compound, symmetry, case, theory, remark, result
AlLa3S, "Pm-3m, No. 221", -, HSE06 hybrid DFT, -, volume 32.8 Å³/atom
In2HfZn3, P4/mmm, -, HSE06 hybrid DFT, -, formation energy 0.04 eV/atom
Mg6NPSb2, "Fm-3m, No. 225", -, r2SCAN+rVV10, -, electron effective mass 0.20 m_e
ZnIr2Zr, "P4/mmm, No. 123", +0.75% (110) biaxial strain, HSE06 hybrid DFT, -, computed band gap 0.00 eV
InRaO6I, "P312, No. 149", lattice parameters set to RaAlO6I values, DFT (PBEsol), -, lowest optical phonon at the zone centre (negative if imaginary) 46.29 cm⁻¹; mean electronic relative permittivity 3.526; long-wavelength refractive index (mean over directions) 1.878; birefringence (extraordinary less ordinary index) -0.023
TaFeIrZn, F-43m, -, DFT (PBEsol), without LO-TO splitting, highest zone-center phonon 236 cm-1
PtSbSe, "Pmn2_1, No. 31", -, PET-MAD-S 1.6 (machine-learned potential), -, volume 22.7 Å³/atom
InAl4P5, R3m, -, GFN1-xTB (tight binding), -, elastic constant C44 29.19 GPa; Poisson's ratio (Hill average) 0.292; Vickers hardness (empirical estimate) 5.036 GPa; longitudinal speed of sound in a polycrystal 6.383 km/s; transverse speed of sound in a polycrystal 3.458 km/s; elastic Debye temperature 407.0 K
NbW4Ta2, "R-3m, No. 166", -, DFT (PBEsol), -, elastic constant C33 387.0 GPa; elastic constant C44 115.0 GPa; Poisson's ratio (Hill average) 0.333; longitudinal speed of sound in a polycrystal 4.831 km/s; transverse speed of sound in a polycrystal 2.420 km/s; elastic Debye temperature 318.3 K
InSbS3, "Cmc2_1, No. 36", -, PET-OMat-S+D3(BJ) (machine-learned potential), -, lowest optical phonon at the zone centre (negative if imaginary) 36.86 cm⁻¹
ordered Ba0.5Sr0.25Ca0.25, "P4mm, No. 99", -, r2SCAN meta-GGA, doubtful, resistivity at 300 K 76.6 μΩ cm
GaHg2AgSe2S2, "Cm, No. 8", -, MS0, -, volume 25.5 Å³/atom